First-principles data

amorphous phase of InGaZnO4 (3 K/ps quench), O atom (bonded to 2 In, 1 Ga and 1 Zn; 3.57 Å from the defect) at an O vacancy holding one H (charge -1; as H on metal; the missing O was bonded to 3 In; nearest metals In at 1.9 Å, In at 1.9 Å, In at 2.0 Å, Zn at 2.9 Å and Ga at 3.5 Å) by HSE06 on r2SCAN geometries (remark: such values missed their lab check; a learned potential made the glass; metals trap two of the electrons, and in HSE06 such forms are almost never as stable as charge +1; includes a lasting rearrangement of the glass) => quadrupole coupling C_Q of ¹⁷O -2.67 MHz
orthorhombic (Pca2_1) Hf0.5Zr0.5O2(001) ferroelectric capacitor with W(110) electrodes at zero bias, 8 cation layers thick, ordered alloy, bcc W strained to match the film, abrupt interfaces, single domain, polarization relative to cubic fluorite, 1/6 extra O per outermost cation at the top interface, P pointing toward that interface by LDA on r2SCAN+rVV10 geometries (remark: not checked against measurements; includes any change in the interface's reconstruction) => energy change from the stoichiometric interface (relative to O2 at 0 K, uncorrected) -4.62 eV per O added
amorphous Si3N4, surface groups: 4.3 NH2/nm² + 4.3 NH/nm², reaction N-H* + HfCpCl3 → N-Hf(C5H5)Cl2* + HCl (HfCpCl3 = trichloro(cyclopentadienyl)hafnium) at a full inhibitor layer of acetylacetone (enol) (bound by Hacac + NH2* → C5H7O2* + NH3; 3.4 per nm²), less one molecule per cell,, 1.16 nm² periodic slab, gas held at 10 Pa by transition-state theory on ωB97M-V//r2SCAN+rVV10 (remark: not checked against measurements; from a constrained structure, not a true saddle; its edge-sharing tetrahedra may be unusually reactive; one patch of a glass that a learned potential made; the separated products may be too high; the slab has a lower form; with estimated vibrations) => log10 of the net rate per site in s⁻¹, ignoring competing reactions (150 °C) -16.4, log10 of the net rate per site in s⁻¹, ignoring competing reactions (250 °C) -14.0, log10 of the net rate per site in s⁻¹, ignoring competing reactions (350 °C) -12.4
the gas-phase dissociative ionization e⁻ + ZrCl(NMe2)2 → ZrCl(NMe2) + NMe2⁺ + 2 e⁻ by B2GP-PLYP-D3(BJ)//ωB97X-D3(BJ) (remark: not checked against measurements; a ground state's spin is unsure; the ion is taken intact, though it has a lower isomer) => thermochemical threshold energy at 0 K 12.95 eV
thermal atomic layer deposition of ruthenium from Ru(acac)2(CO)2 and H2O on the Ru(10-15) surface, doses: 10 Pa for 2 s then 100 Pa for 10 s, with 5 s purges, acac: acetylacetonate by a mean-field microkinetic model on optB88-vdW//rev-vdW-DF2 (worse than guessing on published processes) (remark: this model missed its lab check; every site acts as a step edge in the model; the precursor already loosens a ligand as it lands; the model has no sink for the precursor's carbon, so any that stays limits growth; no growth of Ru, with solid RuO2 favoured; that may be false, as this functional puts deposition too far uphill) => net Ru growth per cycle (100 °C) 0.00 atoms/nm²
a 2-atom Rh cluster on bare monoclinic HfO2(-111), lowest form found, unreacted with the surface by rev-vdW-DF2 (remark: the same calculation in r2SCAN+rVV10 missed its lab check) => energy per atom relative to the bulk metal 2.49 eV, binding energy per atom against free atoms (positive if bound) 3.62 eV
OCHC(O)O + O → OC(O)CO + OH reaction with all species adsorbed on Cu(111) by RPBE//rev-vdW-DF2 (remark: not checked against measurements) => reaction energy (each species adsorbed separately) 0.42 eV
Si2N2O (Cmc21), B on Si's site, charge +1, spin 1, about C1 symmetry, nucleus: Si with 1 O at 1.61 Å and 3 N at 1.69 to 1.80 Å, 4.28 Å from the atom with the most spin by r2SCAN on HSE06 geometries (remark: the isotropic part lacks core polarization) => isotropic ²⁹Si hyperfine coupling a 11.4 MHz, axial ²⁹Si hyperfine coupling b (A∥ = a + 2b) -0.14 MHz
electron-attachment-induced fragmentation of vapor-phase SiH3 into SiH2⁻ and neutral H by B2GP-PLYP-D3(BJ)//ωB97X-D3(BJ) (remark: not checked against measurements) => thermochemical threshold energy at 0 K 1.92 eV
(0001)-oriented α-Al2O3 with a hydroxylated surface (15.3 bridging OH sites/nm²), band of the rock of SiH2 bonded to Cl and O (mixed with the twist of SiH2 bonded to Cl and O; one mode per cell) at the reacting site after the step O-H* + SiH2Cl2 → O-SiH2Cl* + HCl, 1.4 nm² supercell by r2SCAN+rVV10 (remark: not checked against measurements; the product may have lower forms) => infrared intensity (per cell, field normal to the surface) 1.8 km/mol
gas-phase reaction SiI3OH → SiI2OH + I by PBE0-D3(BJ) (remark: not checked against measurements) => reaction enthalpy at 298 K 280.9 kJ/mol, reaction entropy at 298 K and 1 bar 145 J/(mol K)
clean Mo(110), N atom (bonded to 2 C and Ta, and to Mo of the surface; one of 3 alike) of intact adsorbed Ta(NMe2)5, adsorbed at a surface density of 0.89 × 10¹⁴ per cm² by RPBE ΔSCF on r2SCAN+rVV10 geometries (remark: its lab check passed, but had no case like this; partly dissociated, with a bond stretched by over 18%; at best metastable, as a reacted form is lower) => core-level N 1s binding energy (from the Fermi level, calibrated to one measured line) 398.56 eV